Crystal; Space group; Theory; Remark; Result
MgCoRuGe; F-43m, No. 216; DFT-r2SCAN; -; "Co 3d PDOS at EF (states/eV/Co atom) 0.37; Ru 4d PDOS at EF (states/eV/Ru atom) 0.41; Ge 4s PDOS at EF (states/eV/Ge atom) 0.023; Ge 4p PDOS at EF (states/eV/Ge atom) 0.17"
K3Na2ReO6; C2/m, No. 12; DFT-r2SCAN; -; "me* (8° from a*) 1.4 m₀; b-axis electron effective mass 1.6 m₀; electron effective mass at 8° from the c axis 2.3 m₀"
Ba2U2O7; Imma, No. 74; r²SCAN+U; -; "stiffness coefficient c44 58.2 GPa; stiffness coefficient c55 44.1 GPa; stiffness coefficient c66 67.4 GPa"
Sr2PrCu2GaO7; Ima2, No. 46; DFT-HSE06; 4f moments left out; magnitude of the largest Cu magnetic moment within atomic spheres 0.68 Bohr magnetons
LaSmCr2O8; I-4m2, No. 119; r²SCAN+U; -; cell volume per atom 14 A^3/atom
KSr2LaTe4; P2/m, No. 10; r²SCAN+rVV10; -; conduction-band effective mass 0.48 m₀
C15 Laves phase GdRu2; Fd-3m; DFT-r2SCAN; -; Fermi-level density of states 0.98 per eV per atom
Rb2TlNpBr6; P21/c, No. 14; DFT-HSE06; -; calculated E_gap 3.6 eV